First-principles data

According to rev-vdW-DF2, Ti(C2H5)I3(ads) → Ti(C2H4)I3(ads) + H(ads) on Al-terminated Al3Ti(110) (remark: further bonds break past the saddle) has a C-H distance in the transition state (breaking bond) of 1.63 Å, a magnitude of the transition state's imaginary frequency (rigid slab) of 383 cm-1, a net Bader charge on the adsorbate in the transition state of -1.37 e and a zero-point correction to the forward barrier of -0.13 eV.